Simulation summary

Ag2SiF6 (space group C2/m, monoclinic) / r²SCAN / K_0 26 GPa
PuFeK2O6 (space group Fm-3m, cubic) / r²SCAN+U / per-atom electron population of the occupied Pu(5f) states 4.7 / plutonium 5f band centre (filled states only, valence band top at zero) -2.04 eV / per-atom electron population of the occupied O(2p) states 4.7 / oxygen 2p band centre (filled states only, valence band top at zero) -2.05 eV
V3Ru3Pt2 (space group Pmmm) / r²SCAN / formation enthalpy -0.39 eV per atom
Zn2CuRhSr4 (space group P-6m2, hexagonal) / r²SCAN+rVV10 / abs. cross section per particle volume (small sphere in water, 400–700 nm) 39 μm²/μm³ / abs. cross section per particle volume (small sphere in water, 700–1350 nm) 8.9 μm²/μm³
Al4Ti2Zr (space group I4/mmm, tetragonal) / r²SCAN / imaginary part of the interband dielectric function at 3 eV 11 / imaginary part of the interband dielectric function at 5 eV 12
Al5La4Ca (space group P4/mmm, tetragonal) / r²SCAN / per-atom electron population of the occupied La(5d) states 2.3 / La 5d-band center vs. E_F (occupied states) -1.83 eV / per-atom electron population of the occupied La(4f) states 0.2 / La 4f-band center vs. E_F (occupied states) -0.96 eV / per-atom electron population of the occupied Al(3p) states 2.1 / Al 3p-band center vs. E_F (occupied states) -1.43 eV
Ag3TlBr2Cl6 (space group C2/m, monoclinic) / r²SCAN+rVV10 / mean Tl Bader volume 18.1 Å^3 / mean Ag Bader volume 17.5 Å^3 / mean Br Bader volume 31.0 Å^3 / mean Cl Bader volume 27.3 Å^3
UOTe (space group P4/nmm, tetragonal) / r²SCAN / net magnetization 0.67 μB per atom